Calculated properties

Crystal & Space group & System & Theory & Result \\
\hline
hexagonal ordered NbSe$_{1.5}$Te$_{0.5}$ & #187 & arsenic dopant on a tellurium site, 1 in every 6 substituted & r2SCAN+D3(BJ) & unit-cell edge length a 3.495 Å; c 26.31 Å; avg. dopant–NN distance (3 neighbors) 2.533 Å; ΔV$_{atom}$/V$_{atom}$ -0.650 % \\
Hf2NbTe2 & I4/mmm & - & r2SCAN+D3(BJ) & unit-cell edge length a 3.636 Å; c 17.97 Å \\
triclinic ordered AgCd$_{0.5}$Zn$_{1.5}$GaS$_{4}$ & #1 & tellurium dopant on a sulfur site (site 2 of 8), 1 in every 16 substituted & HSE06 & unit-cell edge length a 6.501 Å; lattice constant b 6.779 Å; c 7.998 Å; avg. dopant–NN distance (4 neighbors) 2.631 Å; ΔV$_{atom}$/V$_{atom}$ 2.305 % \\
monoclinic ordered Sn$_{0.2}$Si$_{0.8}$C & #8 & nitrogen dopant on a carbon site (site 2 of 5), 1 in every 15 substituted & r2SCAN & unit-cell edge length a 10.53 Å; lattice constant b 3.161 Å; c 7.763 Å; avg. dopant–NN distance (4 neighbors) 1.991 Å; ΔV$_{atom}$/V$_{atom}$ -0.627 % \\
HfCoPtIn & R3m & Hg substituting for In, 1 in 8 & PBEsol & unit-cell edge length a 4.511 Å; c 11.06 Å; avg. dopant–NN distance (8 neighbors) 2.796 Å; ΔV$_{atom}$/V$_{atom}$ -0.144 % \\
Sr3MgIn & C2/c & Sn substituting for In, 1 in 6 & PBEsol & unit-cell edge length a 5.759 Å; lattice constant b 22.13 Å; c 5.756 Å; avg. dopant–NN distance (8 neighbors) 3.479 Å; ΔV$_{atom}$/V$_{atom}$ -0.275 % \\
monoclinic BaMg$_{2}$Sb$_{2}$ & #15 & selenium dopant on an antimony site, 1 in every 16 substituted & PBEsol & unit-cell edge length a 11.40 Å; lattice constant b 8.383 Å; c 8.010 Å; avg. dopant–NN distance (4 neighbors) 2.707 Å; ΔV$_{atom}$/V$_{atom}$ -0.811 % \\
tetragonal Au$_{8}$Sn & #139 & - & PBEsol & unit-cell edge length a 8.807 Å; c 4.083 Å; volumetric mass density 17.77 g/cc; average distance from each atom to its closest neighbor 2.893 Å; minimum distance between any two atoms 2.883 Å \\